bare 4H-SiC(11-20), Cl atom (in BCl2; bonded to B) of reacted BCl3 (split into BCl2 (on C and Si) and Cl (on Si)), coverage 0.93 per nm²
functional: r²SCAN ΔSCF on r²SCAN+rVV10 geometries
remark: its lab check passed, but had no case like this; other products may be lower; less sure, as electrons probably drifted into a level that the hole pulls down
core-level Cl 2p3/2 binding energy (from the vacuum level of the adsorbate-free surface, calibrated to one measured line): 205.65 eV

pristine Cu(111), Cl atom (in Cl3Mo; bonded to Mo, and to 2 Cu of the surface) of the adsorbed product of the step MoCl4* → MoCl3* + Cl* (earlier: MoCl5 dissociates at its bond to Cl), surface coverage 1.14 nm⁻²
functional: r²SCAN ΔSCF on r²SCAN+rVV10 geometries
remark: its lab check passed, but had no case like this; the product may have lower forms
core-level Cl 2p3/2 binding energy (from the Fermi level, calibrated to one measured line): 198.50 eV

pristine Ir(111), Cl atom (bonded to W, and to Ir of the surface; Cl-W 2.78 Å, Cl-surface Ir 2.38 Å) of intact adsorbed WOCl4, surface coverage 0.98 nm⁻²
functional: RPBE ΔSCF on r²SCAN+rVV10 geometries
remark: its lab check passed, but had no case like this; partly dissociated, with a bond stretched by over 18%; at best metastable, as a reacted form is lower
core-level Cl 2p3/2 binding energy (from the Fermi level, calibrated to one measured line): 197.79 eV

Si3N4(0001) (β phase, OH: 6.0 nm⁻², NH: 6.0 nm⁻²), Cl atom (bonded to Si; one of 5 alike) of intact adsorbed Si2Cl6, surface coverage 0.67 nm⁻²
functional: HSE06 ΔSCF on r²SCAN+rVV10 geometries
remark: its lab check passed, but had no case like this; the surface is metastable, as it has a lower form; partly dissociated, with a bond stretched by over 18%; a bond of the surface opens
core-level Cl 2p3/2 binding energy (from the vacuum level of the adsorbate-free surface, calibrated to one measured line): 205.26 eV

am-HfO2 with a surface OH concentration of 6.7 per nm², Cl atom (in Cl5W; bonded to W; Cl-W 2.27 Å; one of 3 alike) of reacted WCl6 (split into Cl5W (on Hf and O) and Cl (on Hf)), surface coverage 0.84 nm⁻²
functional: r²SCAN ΔSCF on r²SCAN+rVV10 geometries
remark: its lab check passed, but had no case like this; one small patch, and a learned potential made the glass; other products may be lower; less sure, as electrons probably drifted into a level that the hole pulls down
core-level Cl 2p3/2 binding energy (from the vacuum level of the adsorbate-free surface, calibrated to one measured line): 204.21 eV